Computed values

## one added water molecule (whole or as two hydroxyls) in amorphous InGaZnO4, at a site beside a void where it rests at charge 0 as two hydroxyls, with O bonded to Zn at 2.03 Å, Zn at 2.20 Å, In at 2.29 Å, and O bonded to In at 2.18 Å, In at 2.19 Å
DFT (r2SCAN) results
remark: a learned potential made the glass; not checked against measurements, and a related check on crystals missed; one site in one model
reaction energy for dissociation of the molecule into two hydroxyls: -0.40 eV